Crystal & Symmetry & Case & Theory & Vacuum work function [eV] \\
\hline
(100)-oriented ScY$_4$Sb$_5$ surface & I4/m & 19.1 Å slab & BEEF-vdW & 4.3 \\
(010)-oriented Sc$_6$GeTe$_5$ surface & C2/m & 6.1 Å slab & r2SCAN & 3.3 \\